polar orthorhombic HfO2 doped with 6.25% La (cation-site basis) with both compensating (1.56%) and uncompensated (3.12%) vacancies on the O sites, relaxed lattice parameters and positions (zero stress), one Hf30La2O61 SQS, no configurational averaging | r²SCAN+rVV10 (remark: not checked against measurements) | lattice constant a 5.252 Å | unit-cell dimension along the b axis 5.032 Å | lattice parameter c 5.077 Å
MoO2Cl2 + Si2Cl6 → MoO2(SiCl3)Cl + SiCl4 (silylation, gas phase) | ωB97X-D3(BJ) (remark: a species has a lower, rearranged form) | interatomic distance R(Mo-Si) of the newly created bond in the first product 2.53 Å | BO_Mayer(Mo–Si) of the new bond in product 1 0.89 | Hirshfeld atomic charge of molybdenum in product 1 0.77 e
GaN (wurtzite), Ca content 12.5% and Si content 12.5% of cation sites, fully relaxed, one Ga36Ca6Si6N48 SQS, uniform switching through the layered hexagonal (P6_3/mmc) structure | r2SCAN (remark: the same calculation in r2SCAN+rVV10 missed its lab check; real films switch at far lower fields) | homogeneous-switching coercive field from the path's steepest slope, forward 42.9 MV/cm | intrinsic coercive field from the maximum slope of the switching path, backward 46.1 MV/cm
intermediate in the aqueous cleavage of the Ge-H bond of GeH2(SiH3)-H (a cluster model of SiGe) by OH⁻, 3 further explicit waters, etchant at 1 mol/L, direct path with no adduct; at this point: with the bond broken and a new group on the center | B3LYP-D4/C-PCM | germanium–hydrogen separation along the bond to the leaving group 3.500 Å | germanium–oxygen distance in the new bond 1.829 Å | angle between the newly bound group and the leaving group at the reaction center 41 °
bond-breaking step that turns adsorbed CHOH into adsorbed HCO plus hydrogen adatom on Al/Ir-terminated IrAl(110) | r²SCAN+rVV10//rev-vdW-DF2 (remark: the same calculation in rev-vdW-DF2 missed its lab check) | reaction barrier measured from the adsorbed reactant 0.46 eV
*Al(CH3CH(CH2)CH3)2 + *TiF4 → *Al(CH3CH(CH2)CH3)2F + *TiF3 step over the Al-terminated γ-TiAl (110) facet | harmonic transition-state theory on r²SCAN+rVV10//rev-vdW-DF2 (remark: the same calculation in rev-vdW-DF2 missed its lab check on barriers; no saddle was found on the path; the slab's lower magnetic state isn't used) | log10 of the forward rate constant in site⁻¹ s⁻¹ at 200 °C and unit coverages 7.7 | log10 of the forward rate constant in site⁻¹ s⁻¹ at 300 °C and unit coverages 8.8 | log10 of the forward rate constant in site⁻¹ s⁻¹ at 400 °C and unit coverages 9.5
α-Al2O3 in R-3c, N on O's site, charge +2, spin 1/2, about C1 symmetry, nucleus: Al with 6 O at 1.84 to 2.04 Å, 2.88 Å from the atom with the most spin | DD-PBE0 on HSE06 geometries (remark: the isotropic part lacks core polarization) | isotropic component of the aluminum-27 hyperfine interaction 12.9 MHz | b(²⁷Al) = (A∥ − A_iso)/2 2.04 MHz
clean (100) surface of TiN, reaction W(CO)6 → W(CO)5* + CO* at a full inhibitor layer of butanethiol (bound by BuSH → C4H9S* + ½ H2; 5.6 per nm²), in-plane cell area 1.78 nm² | r²SCAN+rVV10 (remark: not checked against measurements; from a constrained structure, not a true saddle; its electronic state is in doubt; the inhibitors move aside, over an unknown barrier; the reference layer relaxed to a lower form) | activation energy Ea referenced to the adsorbed state 5.41 eV
anatase TiO2 with 1 Al for Ti and 1 F for O in 8 formula units, lowest arrangement found, stress-free, space group Cm, the ideal anatase cell's axes a ≤ b | r²SCAN+rVV10 (remark: not checked against measurements; includes local shifts around the defects) | average polar shift of Ti in the a direction 0.019 Å | polar displacement parallel to b averaged over titanium sites 0.000 Å | mean Ti polar displacement ⟨uc⟩ 0.049 Å | P_ion (formal charges) 7.6 μC cm⁻²
Ga-doped Si3Ge (P-4m2, 1.04% of Si sites substituted, 3.8×10²⁰ cm⁻³), ordered alloy, periodic array of neutral dopants, site beside 2 Si and 2 Ge, at the undoped r2SCAN lattice, site symmetry mm2, no spin-orbit coupling | r2SCAN (remark: the same calculation in HSE06 missed its lab check; another form is close in energy, and other methods may prefer it) | m*_opt along c (rigid-band model of the undoped host at the same hole density) 0.322 m0 | hole optical effective mass perpendicular to c from the rigid bands of the pristine host at equal carrier density 0.325 m0
otherwise pristine GaAs(001)-(2×4)β2, reaction AsH3(g) + CH3* → AsH2* + CH4(g) (exchange with a surface group; the molecule's H atom bonds to the surface group's C atom, and the rest of the molecule stays on the surface) at a surface Ga atom at the trench's edge, As-H at a neighbouring site, 2.55 nm² periodic surface cell | RPBE//r²SCAN+rVV10 (remark: not checked against measurements) | pre-reaction adsorption energy, negative when bound 0.00 eV | reaction energy ΔE, separated reactants → separated products -0.22 eV | pre-desorption reaction energy, from separated reactants to adsorbed products -0.08 eV | energy of desorption of the gaseous product -0.14 eV
gas-phase reaction SbMe3 + H2O → SbMe2(OH) + CH4 | CCSD(T)//PBE0-D3(BJ) (remark: not checked against measurements) | reaction enthalpy ΔHr at T = 298 K -39.5 kJ mol⁻¹
a 2-atom Ta cluster on monolayer WS2, unreacted with the surface | PBEsol (remark: the same calculation in r2SCAN+rVV10 missed its lab check; a much lower form may have been missed; rests on an intact structure that is metastable against reacting with the surface; the heaped form may be barely stable, or a saddle) | energy of the heaped or upright form less the flat-lying form 1.35 eV
layer of C adatoms on the (10-15) surface of Ru, slab cell with a surface area of 1.35 nm² | rev-vdW-DF2 (remark: lies above a mixture of thinner and denser layers in rev-vdW-DF2) | electron work function at a surface coverage of 5.9 nm⁻² 5.63 eV | adsorbate Bader charge, averaged over the adlayer, at 5.9 adsorbates/nm² -0.67 e
the reaction Al(CH3)Cl2* → AlCl2* + CH3* on Rh(211) | rev-vdW-DF2 (remark: this method missed its lab check) | reaction barrier measured from the adsorbed reactant 0.05 eV | apparent activation energy relative to the gas-phase reactant -2.73 eV
the reaction NbF5* + Si* → NbF4* + SiF* on Si-terminated NbSi2(10-12) | RPBE//rev-vdW-DF2 | activation energy Ea (reference: reactants adsorbed separately) 0.64 eV
the reactant complex of the gas-phase ligand exchange Si(CH3)3(N(CH3)2) + Al(CH3)3 → Si(CH3)4 + Al(N(CH3)2)(CH3)2, singlet | PW6B95-D3(BJ)//ωB97X-D3(BJ) (remark: not checked against measurements) | H(298 K) − ΣH(free reactants, 298 K) -101.0 kJ mol⁻¹
gaseous CuCp(PH3), name: (cyclopentadienyl)(phosphine)copper | r²SCAN-D4//ωB97X-D3(BJ) (remark: not checked against measurements) | first vertical ionization energy 7.27 eV | adiabatic ionisation potential (AIP) 7.14 eV
amorphous In-Ga-Zn oxide (In:Ga:Zn = 1:2:1), In atom (bonded to 5 O; 3.84 Å from the defect) at an O vacancy holding two H (charge +2; as one H on metal and a hydroxyl; the missing O was bonded to 1 In, 2 Ga and 1 Zn; nearest metals Ga at 1.7 Å, Ga at 2.2 Å, In at 2.4 Å, Zn at 2.5 Å and Zn at 3.6 Å) | r2SCAN (remark: not checked against measurements; a learned potential made the glass; without the cell's charged background, about 0.2 eV higher per unit of positive charge; with the core hole its sign may differ) | initial-state In 1s core-level binding energy shift relative to the In average in the defect-free film 0.10 eV | initial-state contribution to the In 1s binding energy shift, referenced to the same atom with no defect present -0.18 eV
gaseous BO, name: boron monoxide | ωB97M-V//ωB97X-D3(BJ) | change in cation energy upon geometry optimization from the neutral structure -0.01 eV | anion relaxation energy (E_relaxed − E_neutral geometry) -0.04 eV
gas-phase reaction MoF6 + Si(OH)(NH2)3 → Mo(OSi(NH2)3)F5 + HF, second reactant: a molecular model of a silanol on nitride; surface modeled: silicon nitride | transition-state theory with Eckart tunneling on r²SCAN-D4//ωB97X-D3(BJ) (remark: not checked against measurements) | log10(k∞/cm³ molecule⁻¹ s⁻¹) at 100 °C -19.2 | log10(k∞/cm³ molecule⁻¹ s⁻¹) at 200 °C -18.5 | log10(k∞/cm³ molecule⁻¹ s⁻¹) at 300 °C -17.9 | log10(k∞/cm³ molecule⁻¹ s⁻¹) at 400 °C -17.6
polar orthorhombic (Pca2_1) ZrO2, Ge on 3.12% of cation sites, uncompensated O vacancies on 3.12% of O sites, σ = 0, one Zr31GeO62 SQS supercell, coherent polarization reversal with polar/spacer layer exchange | r²SCAN+rVV10 (remark: not checked against measurements) | polarization reversal barrier 33.8 meV per formula unit | energy of the switched state relative to the initial state, with the dopant sites unchanged 10.5 meV per formula unit | ferroelectric polarization Ps along c, half of the total reversal 2P_s 51.6 μC cm⁻²
atomic Cl adlayer on Si-terminated tetragonal WSi2(112), slab cell with a surface area of 1.24 nm² | rev-vdW-DF2 (remark: the surface itself rearranges) | electron work function at a surface coverage of 6.4 nm⁻² 5.46 eV | adsorbate Bader charge, averaged over the adlayer, at 6.4 adsorbates/nm² -0.70 e | electron work function at a surface coverage of 8.0 nm⁻² 5.82 eV | adsorbate Bader charge, averaged over the adlayer, at 8.0 adsorbates/nm² -0.70 e | electron work function at a surface coverage of 9.6 nm⁻² 5.59 eV | adsorbate Bader charge, averaged over the adlayer, at 9.6 adsorbates/nm² -0.69 e
W (110), bare, reaction AlMe2(OiPr) → AlC4H10O* + CH3* (AlMe2(OiPr) = isopropoxodimethylaluminium) at a full inhibitor layer of (dimethylamino)trimethylsilane (bound by SiMe3(NMe2) → SiC5H14N* + ½ H2; 2.0 per nm²), 1.48 nm² supercell, gas pressure 10 Pa | transition-state theory on optB88-vdW//r²SCAN+rVV10 (remark: not checked against measurements; from a constrained structure, not a true saddle; other bonds change too; the top may be a constrained point on the way into the layer; with estimated vibrations) | log10 of the site-normalised net rate (s⁻¹) at 150 °C, parallel reactions not considered -7.8 | log10 of the site-normalised net rate (s⁻¹) at 250 °C, parallel reactions not considered -6.6 | log10 of the site-normalised net rate (s⁻¹) at 350 °C, parallel reactions not considered -5.8